Computed values

TiC in #225, N_i diffusion, at rest N takes a site of C and pushes that atom out, at the highest saddle for diffusion in three dimensions, N next to 1 C; DFT-r2SCAN; shortest N-C distance 1.37 Å; distance of N from the nearest ideal C site 1.47 Å; length of N's hop 1.53 Å